DFT results

DFT-HSE06 gives the (110) surface of V2MoMn (space group Fm-3m) (8.3 Å film) a computed E_gap of 0.00 eV.